First-principles data

| crystal | symmetry | system | theory | result |
|---|---|---|---|---|
| MgLa3Al2 | P-3m1 | (11-20) surface, 8.0 Å film | r2SCAN | mean distance to the nearest neighbour 3.217 Å; distance between the film's outermost nuclei 5.942 Å; shortest distance between two atoms 3.159 Å |
| In1 Pt2 Sc1(110) | #123 | 17.0 Å thick layer | r2SCAN | mean distance to the nearest neighbour 2.782 Å; distance between the film's outermost nuclei 15.23 Å; shortest distance between two atoms 2.686 Å |
| Ru1 Ta1 Ti1 W1(110) | #99 | 4.4 Å thick layer | r2SCAN | mean distance to the nearest neighbour 2.563 Å; distance between the film's outermost nuclei 2.124 Å; shortest distance between two atoms 2.532 Å |
| Be1 C1 N2(110) | #122 | 5.4 Å thick layer | HSE06 | mean distance to the nearest neighbour 1.315 Å; distance between the film's outermost nuclei 3.976 Å; shortest distance between two atoms 1.176 Å |
| ordered NiGa0.8Al0.2(110) | #123 | 6.1 Å thick layer | r2SCAN | mean distance to the nearest neighbour 2.441 Å; distance between the film's outermost nuclei 4.478 Å; shortest distance between two atoms 2.380 Å |
| germanium monophosphide | #164 | two-dimensional crystal, 4 monolayers | rev-vdW-DF2 | mean distance to the nearest neighbour 2.372 Å; height between the outermost atoms 25.51 Å; mean spacing of the layers 6.975 Å |
| Ag5Cu3 | C2/m | (100) surface, 4.5 Å film | r2SCAN | mean distance to the nearest neighbour 2.582 Å; distance between the film's outermost nuclei 3.877 Å; shortest distance between two atoms 2.421 Å |
| Ba1 Ir2 Sn2 | - | film, in (010) orientation,, approximately 12 Å thick, indexed in the ordered unit cell, with Si on the outermost Sn sites | PBEsol | mean distance to the nearest neighbour 2.612 Å; height between the outermost atoms 9.376 Å; distance from a replaced site to the nearest atom of the rest of the film 2.220 Å |
| In4GaTe5 | Immm | (100) surface, 8.6 Å film | r2SCAN | mean distance to the nearest neighbour 2.918 Å; distance between the film's outermost nuclei 8.122 Å; shortest distance between two atoms 2.820 Å |
| N1 Nb1 Ta1(010) | #11 | 6.2 Å thick layer | r2SCAN | mean distance to the nearest neighbour 2.084 Å; distance between the film's outermost nuclei 4.563 Å; shortest distance between two atoms 2.029 Å |
| Ni2 Ti13(110) | #2 | 8.3 Å thick layer | r2SCAN | mean distance to the nearest neighbour 2.522 Å; distance between the film's outermost nuclei 7.546 Å; shortest distance between two atoms 2.345 Å |
| ordered LaP0.5As0.5(110) | #123 | 12.1 Å thick layer | r2SCAN | mean distance to the nearest neighbour 2.993 Å; distance between the film's outermost nuclei 9.226 Å; shortest distance between two atoms 2.931 Å |
| barium zinc oxysulfide(100) | #29 | 9.4 Å thick layer | HSE06 | mean distance to the nearest neighbour 2.175 Å; distance between the film's outermost nuclei 7.052 Å; shortest distance between two atoms 1.875 Å |
| Au1 Mg1 Zn2(100) | #119 | 10.1 Å thick layer | r2SCAN | mean distance to the nearest neighbour 2.727 Å; distance between the film's outermost nuclei 8.478 Å; shortest distance between two atoms 2.682 Å |
| Sn1 Ti1 Zr1(101) | #129 | 10.6 Å thick layer | r2SCAN | mean distance to the nearest neighbour 2.781 Å; distance between the film's outermost nuclei 9.085 Å; shortest distance between two atoms 2.666 Å |
| Nb2Fe | I4/mmm | (100) surface, 4.7 Å film | r2SCAN | mean distance to the nearest neighbour 2.555 Å; distance between the film's outermost nuclei 3.144 Å; shortest distance between two atoms 2.359 Å |
| CeRuAsO | P4/nmm | (101) surface, 7.2 Å film | PBEsol | mean distance to the nearest neighbour 2.283 Å; distance between the film's outermost nuclei 5.839 Å; shortest distance between two atoms 2.115 Å |
| C5 N1 Nb6(10-10) | #162 | 9.2 Å thick layer | r2SCAN | mean distance to the nearest neighbour 2.145 Å; distance between the film's outermost nuclei 7.587 Å; shortest distance between two atoms 2.028 Å |
| Ir1 Y1 Zn1(100) | #63 | 8.3 Å thick layer | r2SCAN | mean distance to the nearest neighbour 2.582 Å; distance between the film's outermost nuclei 6.406 Å; shortest distance between two atoms 2.525 Å |
| B2 C1 Rh2 Tb1(100) | #139 | 5.6 Å thick layer | PBEsol | mean distance to the nearest neighbour 1.873 Å; distance between the film's outermost nuclei 3.751 Å; shortest distance between two atoms 1.458 Å |
| ordered Sr1.5Ca0.5Zn(110) | #123 | 8.2 Å thick layer | r2SCAN | mean distance to the nearest neighbour 3.387 Å; distance between the film's outermost nuclei 5.685 Å; shortest distance between two atoms 3.181 Å |
| Fr2 I6 Th1(10-10) | #164 | 21.8 Å thick layer | HSE06 | mean distance to the nearest neighbour 3.306 Å; distance between the film's outermost nuclei 20.00 Å; shortest distance between two atoms 3.038 Å |
| Ni2 Pd1 Sc4 Zn1(10-10) | #166 | 3.9 Å thick layer | r2SCAN | mean distance to the nearest neighbour 2.545 Å; distance between the film's outermost nuclei 3.175 Å; shortest distance between two atoms 2.326 Å |
| ruthenium monoboride(010) | #71 | 7.4 Å thick layer | r2SCAN | mean distance to the nearest neighbour 1.935 Å; distance between the film's outermost nuclei 6.480 Å; shortest distance between two atoms 1.720 Å |